CsRhTeO6 (P312) / r²SCAN / m_e* 14.00 m_e